- In6PAs5 (P2, monoclinic), Sn_As center (site 3 of 3), 1 in 10: DFT-LDA theoretical HOMO-LUMO gap 0.000 eV
- AlCuNi, (110)-oriented film, about 12 Å thick, with Ga for the outermost Al: DFT (PBEsol) workfunction 4.85 eV